Simulation summary

| compound | symmetry | system | functional | remark | computed bandgap energy [eV] | observed |
|---|---|---|---|---|---|---|
| HfV2N | P4/nmm | on the lattice of HfTa2N | r²SCAN+D3(BJ) | doubtful | 0.00 | - |
| ZnAu$_2$GeTe$_4$ | I$\bar{4}$2m | - | GGA-PBEsol | - | 0.00 | - |
| cubic Laves phase Cr$_2$Ti | - | +0.5% uniaxial strain along [111] | EV93 | - | 0.00 | - |
| Rh$_3$Sc$_2$Ca | P4/mmm | on the lattice of CaSc2Pt3 | HSE12s | - | 0.00 | - |
| ZrHf$_4$S$_9$Te | P3m1 | +1.5% uniaxial strain along [11-20] | optB88-vdW | - | 0.00 | - |
| NbZrHfTe$_6$ | P3m1 | - | HSE12+SOC | - | 0.00 | - |
| BaSnO$_3$ (barium tin oxide) | R$\bar{3}$c | - | GGA-PBEsol | - | 0.98 | BaSnO3 (perovskite, Pm-3m): band gap 3.1 eV |
| Ti2Pt2GeSn | R3m | - | MN15 | - | 2.60 | - |
| ordered AlP$_{0.75}$As$_{0.25}$ | Amm2 | - | SCAN0 | - | 2.90 | - |
| Au$_2$Pt$_4$CdMg$_5$ | I4/mmm | at 10 GPa | LDA | - | 0.00 | - |
| B$_2$NAs | Pmn2$_1$ | - | HSEsol | - | 0.41 | - |
| ScRb$_3$Cl$_6$ | R$\bar{3}$ | - | TASK | - | 5.36 | - |
| SnGeO4 | Cmmm | - | r²SCAN+D3(BJ) | - | 1.74 | - |
| AlAuNb | P6$_3$/mmc | - | HSE | - | 0.00 | - |
| GaInCs$_2$Se$_4$ | C2 | - | B3PW91 | - | 3.61 | - |
| CaSn2Se3 | Immm | - | HSE03 | - | 0.71 | - |
| B2 IrAl | Pm-3m | +2.25% biaxial strain in the (110) plane | HSE | - | 0.00 | - |
| Zn$_2$HgMg$_2$O$_5$ | R3m | at 12 GPa | HSEsol | - | 1.15 | - |
| RhScAl2S6 | R-3 | - | HSE | - | 2.15 | - |
| Cs3AuO | Pm-3m | - | HSE | doubtful | 0.75 | - |
| BeMgSi$_2$As$_4$ | I$\bar{4}$ | - | r²SCAN | - | 1.48 | - |
| ordered Ge$_{0.25}$Si$_{0.75}$ | P3m1 | -2.4% biaxial strain in the (0001) plane | WC | - | 0.17 | - |
| AgV$_3$Hf$_2$ | R$\bar{3}$m | - | HSEsol+SOC | - | 0.00 | - |
| HfZrIn | P4/nmm | -1.2% biaxial strain in the (110) plane | BEEF-vdW | - | 0.00 | - |